{"compound": "LaZn3N3", "space_group": "No. 194", "system": "neutral Zn vacancy defect (Vac_Zn) (3-fold site), 42 atoms/cell", "method": "r²SCAN", "remark": "doubtful: the moment doesn't fit the electron count, so bands are partly filled on this k-mesh", "total spin magnetic moment of the cell [μ_B]": 1.752, "largest on-site spin moment [μ_B]": 0.378}
{"compound": "delafossite CuGaO2", "space_group": "No. 166", "system": "Re at the Ga position (Re_Ga), 14.3% Re doping", "method": "r2SCAN+D3(BJ)-ATM", "remark": "doubtful: the run may have ended in a false, metastable or unconverged electronic or spin state", "total spin magnetic moment of the cell [μ_B]": 2.074, "largest on-site spin moment [μ_B]": 1.300}
{"compound": "Ba5Mg4In4", "space_group": "C2/m", "system": "(101) surface, 14.1 Å film", "method": "HSE", "N(E) within ~0.2 eV of EF [states/eV per atom]": 0.722}
{"compound": "(100) MgHgZnS3 surface", "space_group": "No. 44", "system": "t_film = 7.9 Å", "method": "GGA-PBEsol", "conduction band minimum below the vacuum level [eV]": 4.28}
{"compound": "(100) SrMg2Bi2 surface", "space_group": "No. 12", "system": "t_film = 9.8 Å", "method": "HSE", "remark": "doubtful", "vacuum work function [eV]": 4.10}
{"compound": "WC-type HfS", "space_group": "P-6m2", "system": "(11-20) surface, 6.7 Å film", "method": "TASK", "remark": "doubtful: the gap is so narrow that the bands may be crossed or inverted", "calculated Eg^dir [eV]": 0.448}
{"compound": "LaMn2Al2C", "space_group": "No. 123", "system": "neutral Al interstitial (Al_i), 24 atoms/cell", "method": "r2SCAN+rVV10", "N(E) within ~0.4 eV of EF [states/eV per atom]": 0.513, "degree of spin polarisation around EF [%]": 1.10, "total spin magnetic moment of the cell [μ_B]": 18.16, "largest on-site spin moment [μ_B]": 2.843}
{"compound": "WMoCu2Al8", "space_group": "P312", "system": "Zn substituting for Al (next to 6 Al, 3 Cu and 3 W), 1 in 24", "method": "HSE", "N(E) within ~0.4 eV of EF [states/eV per atom]": 0.396}
{"compound": "ordered Mg0.5Zn0.5Se", "space_group": "No. 31", "method": "SevenNet-0 (machine-learned potential)", "remark": "without LO-TO splitting", "ω_max(Γ) [cm⁻¹]": 272}
{"compound": "Hf4Zr4Ir4Co3Ni", "space_group": "No. 215", "method": "HSE12s", "remark": "not the ground state", "calculated band gap [eV]": 0.00}
{"compound": "Zr5AlSn3", "space_group": "No. 193", "system": "Pb at the Al position (Pb_Al), 1 in every 4 substituted", "method": "r²SCAN", "unit-cell edge length a [Å]": 8.745, "lattice parameter c [Å]": 5.922, "⟨d⟩ from the doped site to its 8 NNs [Å]": 2.908, "atomic volume change ΔΩ/Ω0 [%]": 1.254}
{"compound": "TaCu", "system": "(101) thin film, around 10 Å thick, {221} surface in the parent cubic setting, substitutional Ag on the outermost Cu sites", "method": "r²SCAN", "vacuum work function [eV]": 4.50}
{"compound": "SrCaAuAg", "space_group": "No. 216", "method": "WC", "N(E) within ~0.2 eV of EF [states/eV per atom]": 0.686, "average vF [10⁵ m/s]": 6.280}
{"compound": "TiCr", "space_group": "P63/mmc", "system": "V substituting for Cr, 1 in 18", "method": "MACE-MPA-0 (machine-learned potential)", "ΔE_sub [eV]": 0.09}
{"compound": "Rb2ScInCl6", "space_group": "No. 148", "system": "neutral Rb vacancy defect (Vac_Rb), 30 atoms per supercell, pure elements as reference", "method": "MACE-MPA-0 (machine-learned potential)", "energy of formation [eV]": 3.11}
{"compound": "PdAuSb2", "space_group": "P-3m1", "system": "(10-10) surface, 3.7 Å film", "method": "HSE", "vacuum work function [eV]": 5.03}
{"compound": "NbRhCo4", "space_group": "No. 216", "system": "Fe at the Co position (Fe_Co), 1 in every 16 substituted", "method": "MS1", "remark": "doubtful: the cells may be in different spin or electronic states, so their differences needn't come from the stated change", "N(E) within ~0.4 eV of EF [states/eV per atom]": 0.804, "degree of spin polarisation around EF [%]": -40.30, "total spin magnetic moment of the cell [μ_B]": 26.53, "largest on-site spin moment [μ_B]": 2.677}
{"compound": "(100) Ti3Sn2N5 surface", "space_group": "No. 12", "system": "t_film = 15.0 Å", "method": "GGA-PBEsol", "N(E) within ~0.2 eV of EF [states/eV per atom]": 0.228}
{"compound": "Ga2AlAs3", "space_group": "I-4m2", "method": "r²SCAN", "largest normal-mode wavenumber at the simulation cell's Brillouin-zone center [cm⁻¹]": 380.7}
{"compound": "CdIn4P4Se", "space_group": "No. 160", "method": "HSE", "calculated band gap [eV]": 1.24}
{"compound": "LaNiCu11", "space_group": "No. 2", "method": "r²SCAN", "N(E) within ~0.4 eV of EF [states/eV per atom]": 0.358}
{"compound": "Nb2Co2GaSb", "space_group": "I-42d", "method": "sX-LDA", "calculated band gap [eV]": 0.50}
{"compound": "benitoite-type BaSi4O9", "method": "DSH", "calculated largest energy gap near the Fermi level [eV]": 8.369, "calculated ε(lowest unoccupied) − ε(highest occupied) [eV]": 8.369}
{"compound": "GaAl3As3Bi", "space_group": "No. 160", "method": "PET-OMAD-S (machine-learned potential)", "volume [A^3/atom]": 24.9}